Computed values

Calculations on orthorhombic Na2HgBr2Cl2 (Cmmm) with AM05 (remark: doubtful: it includes the strain energy of another functional's geometry) yield a ΔE_mix vs. Cmmm Na2HgBr4 and Cmmm Na2HgCl4 of -13.96 meV atom⁻¹.
With HSE06 hybrid DFT, we obtain for orthorhombic Na2HgBr3Cl (Amm2) (remark: doubtful: it includes the strain energy of another functional's geometry) a ΔE_mix vs. Cmmm Na2HgBr4 and Cmmm Na2HgCl4 of 3.250 meV atom⁻¹.